orthorhombic MoRu3Al2 [Cmmm, No. 65] was studied in MACE-MPA-0 (machine-learned potential), where its Debye temperature from elastic wave velocities equals 507.1 K.
RbKPtTe2 [Imm2] was studied in HSE06 hybrid DFT, where its Debye temperature from elastic wave velocities equals 138.3 K.